DFT results

Formula; Symmetry; Theory; Remark; Result
SnNb4C2As; P-6m2, #187; r2SCAN; -; "C11 286 GPa; C12 96.1 GPa; C13 161 GPa; C33 290 GPa; C44 124 GPa"
Hf2ZrNiPt2Al3; Amm2; r2SCAN; -; "C11 219 GPa; C12 133 GPa; C13 137 GPa; C22 274 GPa; C23 97.8 GPa; C33 272 GPa"
C8H10CdK2N2; C2/c, #15; r2SCAN+rVV10; -; C46 1.1 GPa
Ru2SrB2; I4/mmm, #139; r2SCAN; -; "C11 263 GPa; C12 105 GPa; C13 34.6 GPa; C33 132 GPa; C44 18.3 GPa; C66 104 GPa"
Mg3Eu2H10; C2/m, #12; r2SCAN; -; "C44 29.6 GPa; C55 30.9 GPa; C66 21.5 GPa; C15 -6.1 GPa; C25 2.8 GPa; C35 3.6 GPa"
Ni2Ca5Sb; I4/mcm, #140; r2SCAN; -; "C11 65.7 GPa; C12 26.9 GPa; C13 30.1 GPa; C33 43.1 GPa; C44 27.1 GPa; C66 23.3 GPa"
La2BC; C2/m, #12; r2SCAN+rVV10; -; "C44 28.6 GPa; C55 11.2 GPa; C66 3.8 GPa; C15 -2.0 GPa; C25 -1.7 GPa; C35 13.1 GPa"
Bi2TbO4Cl; P4/mmm, #123; r2SCAN; -; "C11 181 GPa; C12 95.8 GPa; C13 31.7 GPa; C33 90.3 GPa; C44 22.5 GPa; C66 90.6 GPa"
PdNi5P2; Immm, #71; r2SCAN; -; "C11 231 GPa; C12 133 GPa; C13 169 GPa; C22 361 GPa; C23 173 GPa; C33 231 GPa"
MgPd2In; Fm-3m; r2SCAN; -; "C11 141 GPa; C12 114 GPa; C44 67.9 GPa"
RbSrNbS4; P21/m; r2SCAN+rVV10; elastically unstable; C46 -3.9 GPa
C9H10Br2O; P-1; r2SCAN+rVV10; -; "C45 0.9 GPa; C46 -1.8 GPa; C56 -0.7 GPa"